Calculations on MgZn2S3 (Cmc21) (ion: Mn2+, site: Zn) with r2SCAN+U, scaled to measurement yield a photoluminescence (PL) emission energy of divalent manganese from r2SCAN with a Hubbard U correction of 2.26 eV.